trigonal Al1 H4 K1 [P3221, trigonal], metal: K, role: anode, start: crystal
functional: r²SCAN
remark: the crystal is unstable
average discharge voltage to a 0.05 V cutoff vs. K metal: 0.24 V